DFT results

BiSbTe3 (space group R3m), sheet, 1 layer
functional: HSE06
calculated band gap: 1.2 eV

(110)-oriented FeCo₄ surface (space group I4/mmm), 5.3 Å film
functional: PBE
calculated band gap: 0.0 eV

(101̄0)-oriented hexagonal CdSe surface, 7.5 Å film
functional: HSE06@PBE
calculated band gap: 2.1 eV
observed: bulk CdSe (wurtzite, P63mc): band gap = 1.73 eV (at Γ)

Ga2SeS (space group P3m1), sheet, 1 layer
functional: HSE06@PBE
calculated band gap: 3.1 eV

In₄TeSeS₂ (space group Pm), ultrathin sheet, 2 layers
functional: HSE06@PBE
calculated band gap: 1.5 eV

Na₄SSe (space group P4/mmm)
functional: HSE06@PBE
calculated band gap: 3.2 eV

(001)-oriented B1 CdS surface, 5.4 Å film
functional: HSE06
calculated band gap: 1.9 eV
observed: bulk CdS (phase not stated): band gap = 2.43 eV (298 K, direct, bulk value)

(001)-oriented HfMoSi surface (space group Pnma), 8.1 Å film
functional: WC
calculated band gap: 0.0 eV

MoAu (space group R3̄m)
functional: revPBE
calculated band gap: 0.0 eV

(010)-oriented cotunnite-type CaH₂ surface, 5.3 Å film
functional: HSE06@PBE
calculated band gap: 4.3 eV

Bi₂Sb₄Se₃Te₆ (space group C2/m)
functional: LDA
calculated band gap: 0.0 eV

KMgAs (space group P4/nmm)
functional: HSE06
calculated band gap: 2.0 eV

(010)-oriented Pb₅SSe₂Te₂ surface (space group R3m), 8.8 Å film
functional: PBE
calculated band gap: 1.0 eV

(110)-oriented rock salt PbTe surface, 18.6 Å film
functional: r²SCAN
calculated band gap: 1.1 eV
observed: bulk PbTe (Fm-3m): band gap = 0.31 eV (direct)

(112̄0)-oriented Ga₅As₄Sb surface (space group R3m), 8.3 Å film
functional: PBE
calculated band gap: 0.9 eV

(010)-oriented BaNCSCl surface (space group P2₁/m), 4.6 Å film
functional: RPBE
calculated band gap: 4.3 eV

(112̄0)-oriented CuPt-ordered GaAlAs₂ surface, 8.1 Å film
functional: HSE06@PBE
calculated band gap: 1.7 eV

monoclinic AlNbO4 (space group C2/m)
functional: HSE06@PBE
calculated band gap: 5.5 eV

MgSnPbBr₆ (space group P312)
functional: LDA+SOC
calculated band gap: 1.4 eV

LaSiGeTaO₈ (space group I4̄m2)
functional: HSE06
calculated band gap: 4.7 eV

Mg3ZnS4 (space group Pm-3m)
functional: HSEsol
calculated band gap: 1.1 eV

NaLiCa6N2 (space group P-6m2)
functional: PBE+D3(BJ)
calculated band gap: 0.0 eV

rutile TiO2 (space group P42/mnm), (110) surface, 6.4 Å film
functional: HSE06
calculated band gap: 4.1 eV
observed: bulk TiO2 (rutile, P42/mnm): band gap = 3.0 eV

cubic double perovskite Ba₂ZnWO₆
functional: GW (G0W0 from PBE)
calculated band gap: 4.4 eV